Crystal  Symmetry  Case  Theory  Calculated smallest direct gap [eV]
trigonal cesium lead thallium chloride (CsPbTlCl6)  P312  (11-20) facet, d_slab = 14.4 Å  DFT-HSE06  3.253
tetragonal magnesium cadmium zinc selenide (Mg2CdZnSe4)  I-42m  (100) facet, d_slab = 5.9 Å  DFT-HSE06  1.723
GeSi2  Pmna  (001) surface, 11.0 Å film, hydrogen-capped  DFT-HSE06  1.629
GeBi2S2Te2  R3m  sheet, 1 layer  GW (G0W0 from PBEsol)  1.516
orthorhombic Ge2SiSn  Pmc2_1  (010) facet, 21.3-Å-thick slab passivated with hydrogen  DFT-HSE06  0.802
orthorhombic magnesium cadmium sulfide (MgCdS2)  Pmc2_1  -  DFT-HSE06  3.247
YCuS2  Pnma  (100) surface, 13.3 Å film  DFT-HSE06  2.923
tetragonal Cl2F2Fr2Hg  I4/mmm  -  HISS  5.458